Simulation summary

HSE06 at r2SCAN's lattice gives the point defect Be_Ga in gallium nitride (GaN) (charge -1, C3v symmetry, local vibrational mode: the highest of 2, 2-fold degenerate, in a phonon gap) (remark: its lab check passed, but had no case like this) a harm. freq. of 478 cm^-1.